DFT results

With LDA, we obtain for a neutral Pb antisite on the S site (Pb_{S}) in trigonal MgPb2SSe2 in P3m1 (24-atom cell, chemical potentials of the pure elements) (remark: doubtful: the cell isn't fully relaxed) a formation energy E_f of 3.49 eV.